First-principles data

According to rSCAN, CaScTaIr2 (I-4m2) has a density of states within about 0.2 eV of the Fermi energy of 0.676 states/eV per atom.